| formula | case | functional | remark | C_Q(¹⁷O) [MHz] |
|---|---|---|---|---|
| amorphous InGaZnO4 of low density (4.75 g/cm³) | O atom (bonded to 3 Ga; 2.10 Å from the defect) at an O vacancy (charge +2; the missing O was bonded to 2 In and 1 Ga; nearest metals Ga at 2.0 Å, In at 2.4 Å, Zn at 2.8 Å, Ga at 2.8 Å and In at 2.8 Å) | HSE06 on r²SCAN geometries | such values missed their lab check; a learned potential made the glass; includes a lasting rearrangement of the glass | 6.06 |